Crystal, Symmetry, System, Method, Remark, Result
Li2BiAsS4, P21, -, r2SCAN+D4, -, net spin moment 0.00 Bohr magnetons per atom
CaLa3Hf2Ru2O12, P1, -, r2SCAN meta-GGA, -, density 7.74 g/cc; energy above the lowest-energy combination of other phases 107 meV/atom; cohesive energy 6.71 eV atom⁻¹
Na2ScSbSe4(01-18) slab, R-3m, -, r2SCAN+rVV10, -, surface energy γ 0.44 J m-2
Th2O2Se(10-14) slab, P-3m1, -, r2SCAN meta-GGA, -, surface energy γ 0.80 J m-2
Na2Sr4(O2)5, C2/c, -, r2SCAN meta-GGA, -, depth of the hole polaron level 2.79 eV; EST(h⁺) 1.27 eV
Ca4SiTe2, Pnma, "neutral vacant tellurium site, Te-rich", r2SCAN meta-GGA, -, E_form 3.69 eV
Sr4MgTe5, I4, -, r2SCAN meta-GGA, -, mean atomic volume 35.8 Å³/atom
Hf2Fe3Si, P63/mmc, -, GGA-PBEsol, -, ΔHf -0.61 eV atom⁻¹
CaCu9In2, P4/mbm, -, r2SCAN meta-GGA, -, net spin moment 0.00 Bohr magnetons per atom
Ti34N41, Amm2, -, r2SCAN meta-GGA, -, net spin moment 0.00 Bohr magnetons per atom
TiB4, C2/m, -, r2SCAN meta-GGA, -, density 3.85 g/cc; cohesive energy 6.41 eV atom⁻¹; total density of states (TDOS) at EF 0.14 per eV per atom
CuGeAsS, R3m, hydrogen interstitial defect, a hydrogen-like model (on r2SCAN's band mass), a hydrogen-like estimate, donor depth below Ec 0.02 eV; depth ΔE of the deepest defect level from the closer of Ec and Ev 0.02 eV
AgAu2Sc2InO6, C2/m, -, HSEsol, -, mean atomic volume 13.8 Å³/atom
Ag4Hf3S8, P4332, "element: Ag, temperature: 600, vacancies: 0", "PET-MAD corrected by r2SCAN+rVV10, by classical dynamics", -, log Ag tracer diffusivity (or upper bound) in the defect-free crystal at 600 K -5.32 log₁₀ of cm²/s; log σ_ion (or upper bound) for Ag in the ideal lattice from DFT-corrected MLIP MD at T = 600 K -0.51 S/cm; activation energy of silver self-diffusion in the defect-free crystal from molecular dynamics with a DFT-corrected interatomic potential 0.25 eV
Fe3Co2As4, P42/m, -, r2SCAN meta-GGA, -, density 7.34 g/cc; energy above the lowest-energy combination of other phases 129 meV/atom; cohesive energy 3.96 eV atom⁻¹; total density of states (TDOS) at EF 0.41 per eV per atom
Sr7Bi2Sn23O32, P1, -, r2SCAN meta-GGA, -, ΔHf -1.72 eV atom⁻¹